[r2SCAN] HfPtPd2Ge2 (P2/m, monoclinic): density of states within about 0.4 eV of the Fermi level = 0.527 states/eV per atom
[HSE06] wurtzite AlSb: calculated smallest direct gap = 1.502 eV [experimental value: AlSb (cubic): smallest direct gap = 2.3 eV (4.2 K, at the Γ point)]
[PBE0@PBE] Al3PAsSb (P3m1, trigonal): calculated smallest direct gap = 2.062 eV
[LDA] ReSSe (R3m, rhombohedral): elastic constant C13 = 40.69 GPa, elastic constant C33 = 61.15 GPa, elastic constant C44 = 19.42 GPa, Poisson's ratio (Hill average) = 0.258
[optB88-vdW] Fe2Pt3 (R-3m, rhombohedral), ε_biax = -1.5% in the (0001) plane, all other strains zero: net moment = 1.08 μB per atom
[MACE-MPA-0 (machine-learned potential)] β-Sn3N4, initial structure: P63/m: volume = 17.1 Å³ per atom
[LDA] Sr3Ga2O5Cl2 (I4/mmm, tetragonal): energy of formation = -2.85 eV per atom
[PBE] ordered LiCl0.75Br0.25 (C2/m, monoclinic), -2.4% isotropic strain within the (010) plane (remark: doubtful): hole mass (harmonic mean over directions) = 1.221 m_e
[rev-vdW-DF2] Li7Ge2 (Cmmm, orthorhombic): volume = 15.8 Å³ per atom
[PBE] Pb2HfTiO6 (Pmm2, orthorhombic), +1.6% isotropic strain within the (001) plane (remark: doubtful): hole mass (harmonic mean over directions) = 0.584 m_e
[PW91] Mg4SSe3 (R3m): volume = 26.4 Å³ per atom
[PBE+D3(BJ)] ZrSnS3Se (P3m1), -1.5% uniaxial strain along [1-100]: mean transverse strain = 0.351 %
[r2SCAN] V3Fe3Co2 (P-4m2, tetragonal), ε_biax = +1% in the (001) plane, all other strains zero (remark: doubtful): net moment = 1.10 μB per atom
[GLLB-SC] LiCl (P6_3/mmc, hexagonal): mean electron mass = 0.50 electron masses
[PBEsol+U] Pb2ZrTiO6 (Pmm2, orthorhombic), input geometry: Pmm2, No. 25 (remark: without LO-TO splitting): top optical phonon = 709 cm⁻¹
[PBE0] ordered In0.5Al0.5Sb (P3m1, trigonal): calculated band gap = 1.59 eV
[MEAM (force field)] rock-salt TiN (Fm-3m), +1% uniaxial strain along [001] (remark: without LO-TO splitting): top optical phonon = 553 cm⁻¹
[PBE] α-quartz SiO2, at 10 GPa: mean electron mass = 0.47 electron masses [experimental value: SiO2 (amorphous): electron mass = 0.5 m_e (film, tunnelling effective mass, thermally grown thin oxide, Fowler-Nordheim tunnelling)]
[PBEsol] MgZn3S3Se (R3m), +0.5% uniaxial strain along [1-100]: hole mass (harmonic mean over directions) = 0.391 m_e, energy relative to the unstrained cell = 0.103 meV/atom, uniaxial stress, positive in tension = 0.394 GPa
[PBE+D3(BJ)] CuAlO2 (P4mm), on the lattice of CuGaO2: mean distance to the nearest neighbour = 1.970 Å, mean distance from the Al site to its 4 nearest neighbours = 1.966 Å
[rev-vdW-DF2] ZnSnS2 (P-6m2, hexagonal), at the lattice parameters of CdSnS2: mean distance to the nearest neighbour = 2.547 Å, mean distance from the Zn site to its 3 nearest neighbours = 2.388 Å
[PBE] LaFeS3 (R3m, rhombohedral), at 4.5 GPa: volume = 18.3 Å³ per atom
[PBE] Cd2YNbO6 (Cc): volume = 15.4 Å³ per atom
[r2SCAN] Pt3Ge (Pm-3m, cubic), at the lattice parameters of Pt3Sn: mean distance to the nearest neighbour = 2.849 Å, mean distance from the Ge site to its 12 nearest neighbours = 2.849 Å